{"compound": "MgCdTe2", "space_group": "Pm", "method": "r2SCAN+rVV10 shifted to the HSE06 gap", "calculated energy difference ΔE (absorption onset minus band gap) [eV]": 0.10, "direct absorption edge (α = 10 μm⁻¹) [eV]": 3.19, "linear absorption coefficient (direct transitions, 589 nm) [per μm]": 0.00, "maximum theoretical PV efficiency for a 0.5-micrometer-thick absorber (direct absorption only) [%]": 17.7}